| formula | space group | case | functional | result |
|---|---|---|---|---|
| Cs₂NiF₅ | P4/mmm | -3.6% uniaxial strain along [001], other dimensions held | HSE06 | frequency of the highest optical mode at Γ in the computed cell 577.6 cm⁻¹; maximum spin magnetic moment on a single atom 0.871 μB; strain energy E_s 6.563 meV atom⁻¹; uniaxial stress σ (positive in tension) -2.901 GPa |
| Ag₂Ga₂TeSe₃ | C2 | - | r2SCAN | frequency of the highest optical mode at Γ in the computed cell 233.6 cm⁻¹ |
| In₂SiGeO₇ | P2₁ | - | r2SCAN | frequency of the highest optical mode at Γ in the computed cell 1140 cm⁻¹ |
| CaHgAs | P-1 | - | PBEsol | frequency of the highest optical mode at Γ in the computed cell 197.3 cm⁻¹ |
| Y₂PtGa | Amm2 | - | PET-OMat-S (machine-learned potential) | frequency of the highest optical mode at Γ in the computed cell 188.6 cm⁻¹ |
| Ag₃Co₃Se₅S | Cm | - | PBEsol | frequency of the highest optical mode at Γ in the computed cell 344.3 cm⁻¹ |
| Ga₈Sb₅As₃ | I-4m2 | - | r2SCAN | frequency of the highest optical mode at Γ in the computed cell 239.6 cm⁻¹; ΔH_mix relative to GaAs (F-43m) and GaSb (F-43m) 34.27 meV atom⁻¹ |
| MgLa2GaN | P4/mmm | - | PET-OMat-S (machine-learned potential) | frequency of the highest optical mode at Γ in the computed cell 430.5 cm⁻¹ |